WS2, doped with 10^20.55 cm⁻³ Nb, grown at 1100 °C with anion share 0.78 by VASP (PBEsol) (remark: in holes, at the solubility limit) -> log10 of the doping limit per cm³ 20.91
10^15.5 cm⁻³ Be-doped GaAs from growth at 600 °C and anion share 0.5 by our DFT code (r2SCAN) (remark: in holes, at the solubility limit) -> log10 of the doping limit per cm³ 20.37
SnS grown in a hydrogen ambient (10^−4 bar, 500 °C, anion share 1) with Na at a doping level of 10^18.1 cm⁻³ and given a post-growth anneal at 350 °C by VASP (PBEsol with hybrid band edges) (remark: hydrogen from H2 or its compound with the anion, whichever gives it the lower chemical potential; in holes, at the solubility limit) -> log10 of the doping limit per cm³ 20.23